Calculated properties

According to r2SCAN, a Zn atom (with a share of the trapped electrons; neighbours O at 1.95, 2.23 and 2.27 Å; nearest metal Ga at 2.40 Å; 1.78 Å from the defect) at an O vacancy with one H 2.7 Å away (charge -1; as H on metal; the missing O was bonded to 1 Ga and 2 Zn; the metals nearest to the vacant site are Ga at 1.4 Å, Zn at 1.8 Å, Ga at 2.9 Å, Zn at 3.4 Å and Ga at 3.7 Å) in underdense amorphous InGaZnO<sub>4</sub> of density 5.53 g/cm³ (remark: a learned potential made the glass; metals trap two of the electrons, and in HSE06 such forms are almost never as stable as charge +1) has a gain of s electrons in the atom's sphere (relative to the same atom without the defect) of 0.10.